First-principles data

formula, symmetry, case, method, result, experiment
L12 GaPt₃, "Pm-3m, cubic", +3% uniaxial deformation along [001], PBE, density 17.62 g/cm3; ⟨dNN⟩ 2.758 Å; shortest Ga–X distance (X in the first shell) 2.758 Å; longest Ga–neighbour distance in the first coordination sphere 2.814 Å; mean lateral strain ε_lat -0.984 %, -
CuGaO2, Cmc21, -0.8% uniaxial strain along [001], rev-vdW-DF2, a-axis lattice constant 3.204 Å; b-axis length 5.879 Å; unit-cell parameter c 9.917 Å; density 5.877 g/cm3; ⟨dNN⟩ 1.887 Å; shortest Ga–X distance (X in the first shell) 1.837 Å, unstrained CuGaO2 (R-3m): density 6.034 g/cm³ (X-ray)
GaAlAs2, Pmn21, -, LDA, E_f -0.41 eV per atom, -
theta-Al2O3, C2/m, +3% shear strain between [010] and [100], LDA, ⟨dNN⟩ 1.782 Å; shortest O–X distance (X in the first shell) 1.753 Å; longest O–neighbour distance in the first coordination sphere 1.994 Å, -
Ga₆In₂TeSe₇, "P3m1, trigonal", -, PBE+D3(BJ), calculated lowest direct band-gap energy E_dir 0.401 eV, -
RuLaCa₂O₆, "R-3, rhombohedral", using the Ba₂LaRuO₆ cell parameters, RPBE, maximum atom-resolved spin moment 1.977 μ_B, -
LiBe2SiGe, P4/nmm, "-1.5% biaxial strain in the (001) plane, other dimensions held", PBE, E(ε) − E(0) 3.395 meV/atom; ⟨σ∥⟩ (tension positive) -2.800 GPa, -
Ta4GeC3, P-43m, -, vdW-DF, average volume per atom 16.9 Å^3/atom, -